Simulation summary

Within rev-vdW-DF2//r2SCAN+rVV10, the reaction O-H* + MoO2Cl2 → O-MoO2Cl* + HCl at a full inhibitor layer of butylphosphonic acid (bound by BuPO3H2 + OH* → PC4H10O3* + H2O; 4.7 per nm²), less one molecule per cell, on amorphous Ta2O5 with 4.7 OH per nm² (1.27 nm² cell) (remark: not checked against measurements; one patch of a glass that a learned potential made; the reference layer relaxed to a lower form; the slab has a lower form) is found to have a ΔE_TS (vs. separated reactants) of 0.95 eV, an activation barrier from the adsorbed state of 1.94 eV, a ΔE_TS = E_TS(with inhibitor) − E_TS(without inhibitor), best site on each surface of 2.08 eV, an E(adsorbed products) − E(separated reactants) of 0.11 eV and an energy of the separated products relative to the separated reactants of 0.27 eV. the gas-phase dissociative ionization e⁻ + IrCp(CO)(SMe2) → IrCp(SMe2) + CO⁺ + 2 e⁻ was studied in B2GP-PLYP-D3(BJ)//ωB97X-D3(BJ) (remark: not checked against measurements; a ground state's spin is unsure), where its thermochemical threshold at 0 K equals 17.15 eV. Within HSE06 on r2SCAN geometries, an O atom (bonded to 4 Zn; 3.36 Å from the defect) at an O vacancy holding two H (charge +2; as one H on metal and a hydroxyl; the missing O was bonded to 1 Ga and 3 Zn; nearest metals Ga at 1.7 Å, Zn at 2.0 Å, Zn at 2.1 Å, Zn at 2.4 Å and Ga at 3.3 Å) in amorphous In-Ga-Zn oxide (In:Ga:Zn = 1:3:6) (remark: such values missed their lab check; a learned potential made the glass; includes a lasting rearrangement of the glass; the sign means little, as η is near 1) is found to have a C_Q(¹⁷O) of -1.71 MHz. Within PBE0-D3(BJ)//ωB97X-D3(BJ), gaseous GeClI (name: chloroiodogermylene) is found to have an IP_vert of 9.44 eV.